Compound, Symmetry, Case, Method, Remark, Result
LaNiSi2, "Cmcm, No. 63", "DFT-r2SCAN optimised structure, c_0 < a_0 < b_0", HSE06 + Boltzmann transport with a constant mean free path, the same calculation in r2SCAN missed its lab check; so anisotropic that a polycrystal's value can lie far from the mean, apparent carrier density from the size of the mean Hall coefficient at 295 K 3.31 ×10²² cm⁻³; Hall mobility at 295 K per nm of mean free path 1.23 cm²/(V s)
decomposition of adsorbed Al(CH2CHCH2)(CH3) to adsorbed Al(CH3) and adsorbed CH2CHCH2 on Al/Ir-terminated IrAl(110), -, -, RPBE//rev-vdW-DF2, -, activation barrier from the adsorbed reactant 0.29 eV
reaction MoH2Cp2(g) + 20 H2O(g) → Mo(s) + 10 CO2(g) + 26 H2(g), -, -, CCSD(T) with measured sublimation enthalpies, -, reaction enthalpy at 298 K 7.09 eV
amorphous Ga-Zn-O with Ga:Zn = 1:5, -, "O atom (bonded to 4 Zn; 2.31 Å from the defect) at interstitial H (charge +1; as a hydroxyl; nearest metals Zn at 2.3 Å, Zn at 2.4 Å, Zn at 2.5 Å, Zn at 2.7 Å and Zn at 2.7 Å)", r2SCAN, "not checked against measurements; a learned potential made the glass; includes a lasting rearrangement of the glass; without the cell's charged background, about 0.2 eV higher per unit of positive charge; with the core hole its sign may differ", initial-state O 1s binding-energy shift (relative to its element's mean in the defect-free film) -0.27 eV; initial-state O 1s binding-energy shift (relative to the same atom without the defect) -0.09 eV